First-principles data

| crystal | symmetry | case | method | result |
|---|---|---|---|---|
| palladinite (palladium oxide) | - | uniaxial [001] strain of +1% | OFR2 | energy relative to the unstrained cell 0.787 meV/atom; uniaxial stress, positive in tension 1.799 GPa |
| TaVWRu | No. 99 | uniaxially strained by -4.5% along [110], zero transverse strain | PET-MAD-S 1.6 (machine-learned potential) | energy relative to the unstrained cell 35.02 meV/atom; uniaxial stress, positive in tension -17.02 GPa |
| layered hexagonal MgMoN2 | - | uniaxial [11-20] strain of -0.8% | r²SCAN | energy relative to the unstrained cell 1.071 meV/atom; uniaxial stress, positive in tension -4.221 GPa |
| MgBiO3 | No. 148 | biaxially strained by -1% in the (10-10) plane | MACE-MPA-0 (machine-learned potential) | energy relative to the unstrained cell 1.932 meV/atom; mean in-plane stress, positive in tension -2.235 GPa |
| Al2PSb | R3m | -1.5% biaxial strain in the (10-10) plane | PBEsol | energy relative to the unstrained cell 4.695 meV/atom; mean in-plane stress, positive in tension -2.026 GPa |
| MgBi4O8 | No. 2 | biaxially strained by -2% in the (001) plane | PET-OMAD-S+D3(BJ) (machine-learned potential) | energy relative to the unstrained cell 6.934 meV/atom; mean in-plane stress, positive in tension -3.912 GPa |
| paraelectric barium aluminate | - | uniaxial [0001] strain of +3% | rigid-ion Morse (force field) | energy relative to the unstrained cell 6.867 meV/atom; uniaxial stress, positive in tension 4.987 GPa |
| alpha-PbO2-type germanium dioxide | - | biaxially strained by +0.75% in the (001) plane | PET-MAD-S 1.6+D3(BJ) (machine-learned potential) | energy relative to the unstrained cell 1.431 meV/atom; mean in-plane stress, positive in tension 3.355 GPa |